Simulation summary

formula	symmetry	system	functional	result
CaTiPd2	P4/mmm	-	LDA	density of electronic states g(E) within roughly 0.2 eV on either side of the Fermi level 0.768 states/eV per atom
intermetallic Mg$_2$Hf$_3$Cu	P4/mmm	-	MS-PBEl	density of electronic states g(E) within roughly 0.2 eV on either side of the Fermi level 1.081 states/eV per atom
intermetallic Ti$_3$MoGa$_2$	P4/mmm	-	r2SCAN	density of electronic states g(E) within roughly 0.2 eV on either side of the Fermi level 0.532 states/eV per atom; orientationally averaged unscreened plasma frequency 2.218 eV; basal-plane Drude plasma energy ħω_p 2.478 eV; directionally averaged resistivity–mean free path product 25.95 10⁻¹⁶ Ω m²; basal-plane ρλ 20.85 10⁻¹⁶ Ω m²; ρ$_{0λ}$ along c 50.80 10⁻¹⁶ Ω m²
iron niobium fluoride (FeNbF$_6$)	Fm$\bar{3}$m	-0.5% isotropic strain within the (001) plane	PBEsol	density of electronic states g(E) within roughly 0.2 eV on either side of the Fermi level 0.592 states/eV per atom; spin polarization near the Fermi level -100 %; highest spin magnetic moment among all atomic sites 3.448 Bohr magnetons; energy difference ΔE with respect to the unstrained lattice 0.496 meV per atom; mean in-plane stress σ$_∥$ (positive = tensile) -1.082 GPa
Zr2N	P-3m1	-	r2SCAN	density of electronic states g(E) within roughly 0.2 eV on either side of the Fermi level 0.898 states/eV per atom; avg. Fermi velocity v$_F$ 2.741 10⁵ m/s
Ti2Sn	I4/mmm	-	HSE06	density of electronic states g(E) within roughly 0.2 eV on either side of the Fermi level 0.790 states/eV per atom; avg. Fermi velocity v$_F$ 2.220 10⁵ m/s
Zr$_4$N$_3$O	Cmmm	-	AM05	density of electronic states g(E) within roughly 0.2 eV on either side of the Fermi level 0.360 states/eV per atom
TaNbRh$_2$Pt$_2$Zn$_2$	C222	-	AM05	density of electronic states g(E) within roughly 0.2 eV on either side of the Fermi level 0.374 states/eV per atom
intermetallic WPtAg	P4/nmm	+2.4% isotropic strain within the (001) plane	TM	density of electronic states g(E) within roughly 0.2 eV on either side of the Fermi level 0.392 states/eV per atom; energy difference ΔE with respect to the unstrained lattice 20.16 meV per atom; mean in-plane stress σ$_∥$ (positive = tensile) 8.018 GPa
intermetallic ScZrNi$_4$Ga$_2$	P$\bar{6}$m2	at the lattice parameters of LaZrNi$_4$Ga$_2$	r2SCAN	density of electronic states g(E) within roughly 0.2 eV on either side of the Fermi level 0.664 states/eV per atom
ZrSi2	Cmmm	-	PBEsol	density of electronic states g(E) within roughly 0.2 eV on either side of the Fermi level 0.318 states/eV per atom; orientationally averaged unscreened plasma frequency 3.608 eV; directionally averaged resistivity–mean free path product 21.83 10⁻¹⁶ Ω m²; total energy with respect to the Cmcm structure 101.9 meV per atom
yttrium hafnium nitride (YHf$_2$N$_3$)	P$\bar{3}$m1	under uniaxial strain of +1% in the [0001] direction	WC	density of electronic states g(E) within roughly 0.2 eV on either side of the Fermi level 0.255 states/eV per atom
Cu3Ge	P63/mmc	-	WC	density of electronic states g(E) within roughly 0.2 eV on either side of the Fermi level 0.258 states/eV per atom; total energy with respect to the Pm$\bar{3}$m structure -24.02 meV per atom
CuPt-ordered Ga$_2$AsSb	R3m	-	PBEsol	density of electronic states g(E) within roughly 0.2 eV on either side of the Fermi level 0.029 states/eV per atom
intermetallic Nb$_5$Cr	Cmmm	-	PBEsol	density of electronic states g(E) within roughly 0.2 eV on either side of the Fermi level 1.271 states/eV per atom; Hill shear modulus 33.03 GPa; E$_{Hill}$ 93.65 GPa; ν$_{VRH}$ 0.418; longitudinal wave speed c$_L$ in a polycrystal 5.191 km/s; speed of sound (shear waves, polycrystal) 1.952 km/s
intermetallic HfCr$_5$Ga$_2$	P$\bar{4}$m2	-	LDA	density of electronic states g(E) within roughly 0.2 eV on either side of the Fermi level 0.880 states/eV per atom